Calculated properties

- a-InGaZnO4 obtained at a quenching rate of 3 K ps⁻¹, O atom (bonded to 1 In and 2 Ga; 3.15 Å from the defect) at an O vacancy holding one H (charge +1; as H on metal; the missing O was bonded to 2 Ga and 1 Zn; nearest metals Ga at 1.7 Å, Zn at 1.8 Å, Ga at 2.1 Å, Zn at 3.6 Å and In at 3.6 Å): r2SCAN (remark: such values missed their lab check; a learned potential made the glass; includes a lasting rearrangement of the glass) ¹⁷O QCC (C_Q) 4.82 MHz, η (EFG) 0.54